Calculated properties

| Compound | Space group | Theory | Formation energy [eV/atom] |
|---|---|---|---|
| trigonal LiAgPS3 | P-31m | r2SCAN+D4 | -0.64 |